crystal & symmetry & case & theory & result \\
\hline
PtNiSi & F-43m & - & PBE & E$_{form}$ -0.19 eV/atom \\
Li$_4$BaN$_2$ & #141 & +1% biaxial strain in (110), no Poisson relaxation & PBEsol & theoretical band gap 0.67 eV \\